DFT results

PbTi3O7 (space group P21/m), +1.5% uniaxial strain along [010] / PET-OMat-S (machine-learned potential) / energy relative to the unstrained cell: 1.707 meV/atom / uniaxial stress, positive in tension: 2.921 GPa
Al2Ga2BSb5 (space group R3m, #160) / PET-OMAD-S (machine-learned potential) (remark: without LO-TO splitting) / highest zone-center phonon frequency: 541 cm⁻¹
K2LiF6 (space group P-62m, #189) / PBEsol (remark: doubtful: a missing or small moment may come from starting with too little spin, or none) / formation energy: -1.62 eV per atom
Cu3CrLa2P4 (space group P-4m2, #115), using the La2CrIr3P4 cell parameters / rMGGAC / spin polarisation near the Fermi level: -5.86 % / largest spin moment on one atom: 3.860 μB
GaIn3Se4 (space group R3m, #160), (0001) plane strained biaxially by +1% / GW (G0W0 from r²SCAN) / computed smallest direct gap: 1.150 eV
As3N5 (space group C2/c, #15), external pressure of 15 GPa / PBEsol / computed smallest direct gap: 1.114 eV
L10 CuAu, ε_[110] = -0.8%, uniaxial / WC / density of states within about 0.2 eV of the Fermi level: 0.300 states/eV per atom / energy relative to the unstrained cell: 0.204 meV/atom / uniaxial stress, positive in tension: -0.566 GPa
Re4Fe2PtNi3 (space group P4mm) / PBEsol / volume: 12.6 Å³ per atom
ZnNiRhHf (space group I-4m2, #119) / PET-OMat-S (machine-learned potential) / formation energy: -0.60 eV per atom
Fe2I5Br (space group Cm) / r²SCAN / net magnetic moment: 1.25 μB per atom
Mn5ZrHf4 (space group P4/mmm, #123) / r²SCAN / density: 9.936 g/cm³ / mean distance to the nearest neighbour: 2.849 Å / lattice constant a: 3.316 Å / lattice constant c: 16.41 Å / mean distance from the Mn site to its first shell of neighbours: 2.972 Å
zinc(II) selenide (space group Fm-3m, #225) / r²SCAN+D3(BJ) / density of states within about 0.2 eV of the Fermi level: 0.268 states/eV per atom / mean Fermi velocity: 4.251 10⁵ m/s / energy relative to the R-3m structure: 132.9 meV/atom
InNi2CoSb (space group P3m1, #156) / r²SCAN+rVV10 / formation energy: 0.04 eV per atom
La2YMn4Sn4 (space group Immm) / HSE06 (remark: not the ground state; doubtful: it includes the strain energy of another functional's geometry) / formation energy: -0.45 eV per atom
Hg2CdMgTe4 (space group P3m1, #156) / PBEsol / formation energy: -0.36 eV per atom
CdLi2SiTe4 (space group I-42m) / r²SCAN / hole mass (harmonic mean over directions): 0.964 m_e / shear modulus (Hill average): 12.46 GPa / Young's modulus (Hill average): 32.77 GPa / elastic constant C11: 44.06 GPa / elastic constant C12: 28.52 GPa
Sc2MgO4 (space group Cmce, #64) / HSE06 / mean electron effective mass: 1.08 electron masses
MgB4 (space group Pnma) / PBEsol / hole mass (harmonic mean over directions): 0.268 m_e
Sn4Ag2Au (space group C2/m, #12), (001) plane strained biaxially by +3% / HSE06 / computed band gap: 0.00 eV
VFe (space group Imma) / PBEsol+DMFT / largest lasting moment of a d shell in the paramagnet: 0.531 μB / largest instantaneous moment of a d shell: 1.852 μB / mass enhancement of the quasiparticles: 1.613
Ta2Y3N5O2 (space group I4/mmm, #139), external pressure of 5 GPa / HSE06 / computed band gap: 1.30 eV
C4H4FN3O (space group P21/c), at 6 GPa / DD-r²SCANH / computed band gap: 5.74 eV
PbZrBa2O6 (space group P4/mmm, #123) / SCAN / bulk modulus: 146 GPa
B2Al4N3As3 (space group P3m1, #156) / TM / density of states within about 0.4 eV of the Fermi level: 0.192 states/eV per atom
TiSnBr6 (space group Fm-3m, #225) / LDA / formation energy: -1.24 eV per atom
Sc2LuLaSe6 (space group P3m1, #156), ε_[1-100] = -1.5%, uniaxial / PBEsol / hole mass (harmonic mean over directions): 0.275 m_e / energy relative to the unstrained cell: -0.331 meV/atom / uniaxial stress, positive in tension: 0.204 GPa
C12H10Cl2HgN2O4 (space group P-1, #2) / DD-PBE0 / computed smallest direct gap: 5.238 eV
Ni4Co5Pt (space group P3m1, #156) / PBEsol / density of states within about 0.2 eV of the Fermi level: 1.141 states/eV per atom / spin polarisation near the Fermi level: -69.63 % / largest spin moment on one atom: 1.772 μB
Mn6PtAl (space group Pm-3) / HSE06 / density of states within about 0.2 eV of the Fermi level: 0.393 states/eV per atom / spin polarisation near the Fermi level: -36.90 % / largest spin moment on one atom: 3.989 μB
Mo2S2SeTe, sheet / MGGAC / mean electron effective mass: 0.57 electron masses
La3TiAl2O9 (space group P-3m1), +3% biaxial strain in the (11-20) plane / r²SCAN / density of states within about 0.4 eV of the Fermi level: 0.107 states/eV per atom / spin polarisation near the Fermi level: 77.17 % / largest spin moment on one atom: 0.740 μB / mean in-plane stress, positive in tension: 8.946 GPa
In3Al3P4As2 (space group P3m1) / r²SCAN / hole mass (harmonic mean over directions): 0.288 m_e